First-principles data

A surface Zr atom (bonded to 6 O, and to C of the adsorbate; 1.6 Å below the adsorbate-free surface's top heavy atom) beside intact adsorbed hexafluorobutadiene on hydroxylated (-111) face of monoclinic-phase ZrO<sub>2</sub> bearing 4.5 bridging OH groups per square nanometer (areal coverage of 0.75 per square nanometer) was studied in PBEsol ΔSCF on r²SCAN+rVV10 geometries (remark: its lab check passed, but had no case like this; less sure for a transition metal in a compound), where its ΔBE(Zr 3d5/2) vs. the substrate peak equals -0.43 eV.